Computed values

Q: What does PET-MAD-S 1.6 (machine-learned potential) give for Sc$_{2}$RhZn [Fm$\bar{3}$m]?
A: The bulk modulus is 107 GPa.

Task: estimate the MACE-MPA-0 (machine-learned potential) result for Zr$_{2}$PtNi$_{2}$ [P4/mbm].
Answer: bulk modulus 153 GPa

Task: estimate the SevenNet-l3i5 (machine-learned potential) result for Nb2TiVS5O3 [Cm].
Answer: bulk modulus 38 GPa

Q: What does MACE-MPA-0 (machine-learned potential) give for RuCo$_{2}$PtAl$_{4}$ [R$\bar{3}$m]?
A: The bulk modulus is 186 GPa.

Task: estimate the PBEsol result for IrCuZnGa [I$\bar{4}$m2].
Answer: bulk modulus 188 GPa

Q: What does r2SCAN+D3(BJ) give for ZrTiS$_{2}$Se$_{2}$ [P2/m]?
A: The bulk modulus is 38 GPa.

Q: What does PBEsol give for Pu4Se3S [Pm-3m]?
A: The bulk modulus is 79 GPa.

Task: estimate the SevenNet-l3i5+D3(BJ) (machine-learned potential) result for AlMg2SbO6 [R3].
Answer: bulk modulus 182 GPa